{"compound": "ScAl7N8", "space_group": "Cm", "system": "K on Sc's site, an ordered alloy", "method": "HSE06", "remark": "a further charge may be stable", "highest stable charge [e]": 2, "lowest stable charge [e]": -2}
{"compound": "cristobalite-like germanium diselenide", "space_group": "#122", "system": "P_i center", "method": "DD-RSH-CAM", "remark": "a lower state may be missing; a further charge may be stable; this method missed its lab check", "highest stable charge [e]": 3}
{"compound": "1T-HfS2", "space_group": "P-3m1", "system": "Li on Hf's site", "method": "DD-RSH-CAM", "remark": "a charge may not be stable; a further charge may be stable", "highest stable charge [e]": 2}
{"compound": "InAl3As4", "space_group": "#215", "system": "Mo_i center, an ordered alloy", "method": "DD-RSH-CAM", "remark": "a lower state may be missing; a further charge may be stable; a charge may not be stable; this method missed its lab check", "highest stable charge [e]": 3}
{"compound": "rhombohedral perovskite lanthanum aluminate", "system": "Ga_La center", "method": "DD-RSH-CAM", "remark": "the carriers may be the host's own; a charge may not be stable", "highest stable charge [e]": 2}
{"compound": "dysprosium oxide (Dy2O3)", "space_group": "#206", "system": "Co_i center", "method": "DD-RSH-CAM", "remark": "a lower state may be missing; the carriers may be the host's own; a charge may not be stable; a further charge may be stable; this method missed its lab check", "highest stable charge [e]": 5}
{"compound": "MgZn3Se4", "space_group": "P-43m", "system": "Hf on Mg's site, an ordered alloy", "method": "r2SCAN with HSE06 band edges", "remark": "a further charge may be stable", "highest stable charge [e]": 2, "lowest stable charge [e]": 0.00}
{"compound": "2H-MoSe2", "space_group": "P63/mmc", "system": "P on Mo's site", "method": "HSE06", "remark": "this method missed its lab check", "highest stable charge [e]": 0.00}
{"compound": "BiSbTe3", "space_group": "#10", "system": "W_Sb center, an ordered alloy", "method": "HSE06", "remark": "a charge may not be stable; a further charge may be stable; this method missed its lab check", "highest stable charge [e]": 1, "lowest stable charge [e]": 0.00}
{"compound": "rhombohedral yttrium oxyfluoride", "space_group": "#166", "system": "Cr_i center", "method": "DD-RSH-CAM", "remark": "a lower state may be missing; a charge may not be stable; a further charge may be stable; the carriers may be the host's own; this method missed its lab check", "highest stable charge [e]": 5}
{"compound": "InAl7N8", "space_group": "#8", "system": "Se_N center, an ordered alloy, on the 2a site with 4 Al neighbours at a mean 1.94 Å", "method": "DD-RSH-CAM", "remark": "a further charge may be stable; this method missed its lab check", "highest stable charge [e]": 1, "lowest stable charge [e]": 0.00}
{"compound": "argutite (germanium dioxide)", "system": "Ag_i center", "method": "r2SCAN with HSE06 band edges", "remark": "a further charge may be stable; a lower state may be missing", "highest stable charge [e]": 3, "lowest stable charge [e]": 0.00}